an O vacancy with added H and F near the interface of amorphous SiO2 on amorphous InGaZnO4 (model 2), 3.2 Å into the amorphous InGaZnO4 from interface 1
functional: HISS
remark: one site in one model; not checked against measurements
binding energy (positive if bound) relative to a free H atom and a free F atom (Fermi level at the CBM of amorphous InGaZnO4): 6.78 eV